First-principles data

crystal	case	method	remark	non-dissociative adsorption energy (negative if bound) [eV]
clean Ru(0001)	(cyclopentadienyl)tris(dimethylamido)hafnium adsorbed on a full inhibitor layer of (dimethylamino)dimethyl(octyl)silane (bound by SiMe2(nOct)(NMe2) → SiC12H28N* + ½ H2; 1.9 per nm²), less one molecule per cell,, 1.57 nm² surface unit cell	r²SCAN+rVV10	not checked against measurements; a better pose may have been missed; the inhibitors move aside, over an unknown barrier; the reference layer relaxed to a lower form	-1.33
methylated amorphous SiO2 (a model of SiOCH), with 2.8 Si-CH3 and 1.4 OH per nm², carrying the product of O-H* + Mo(C6H6)2 → O-Mo(C6H6)(C6H6·H)*	H2 adsorbed, 1.45 nm² surface unit cell	HSE06-D3(BJ)//r²SCAN+rVV10	not checked against measurements; one patch of a glass that a learned potential made; the slab may have a lower form	-0.08
clean Cu(111)	bis(diethylamino)silane adsorbed on a full inhibitor layer of butanethiol (bound by BuSH → C4H9S* + ½ H2; 6.1 per nm²), 1.48 nm² surface unit cell	optB88-vdW//r²SCAN+rVV10	not checked against measurements	-0.71
clean (100)-oriented TiN surface	(1,3-cyclohexadiene)(p-cymene)ruthenium adsorbed on a full inhibitor layer of acetylacetone (enol) (bound by Hacac → C5H7O2* + ½ H2; 3.4 per nm²), 1.78 nm² surface unit cell	optB88-vdW//r²SCAN+rVV10	not checked against measurements; its electronic state is in doubt	-0.96
hydroxylated monoclinic HfO2(-111), with 2.3 terminal OH and 2.3 bridging OH per nm²	MoO2Cl2 adsorbed on a full inhibitor layer of butanethiol (bound by BuSH + OH* → C4H9S* + H2O; 3.8 per nm²), 1.31 nm² cell	rev-vdW-DF2//r²SCAN+rVV10	not checked against measurements	-0.92
amorphous MoO$_{3}$ surface bearing 4.1 OH groups per square nanometer, a model of the native oxide on Mo metal	MoCl5 adsorbed on a full inhibitor layer of (dimethylamino)trimethylsilane (bound by SiMe3(NMe2) + H* → SiC3H9* + C2H7N; 2.7 per nm²), 1.46 nm² surface unit cell	HSE06-D3(BJ)//r²SCAN+rVV10	not checked against measurements; a surface atom is drawn up, over an unknown barrier; one patch of a glass that a learned potential made	-0.35
W(110) + (2×1)-O(3-fold hollow) at θ = 1/2	HfCl4 adsorbed on a full inhibitor layer of butanethiol (bound by BuSH → C4H9S* + ½ H2; 5.3 per nm²), less one molecule per cell,, 1.70 nm² surface unit cell	r²SCAN+rVV10	not checked against measurements; the adsorbed precursor has a lower state, perhaps behind a barrier; the reference layer relaxed to a lower form	-0.51
bare Mo(110)	MoO2Cl2 adsorbed on a full inhibitor layer of butanethiol (bound by BuSH → C4H9S* + ½ H2; 5.9 per nm²), less one molecule per cell,, 1.54 nm² cell	r²SCAN+rVV10	not checked against measurements; it binds more strongly between the inhibitors; the adsorbed precursor is ionized, so this holds only at about one per cell	-1.08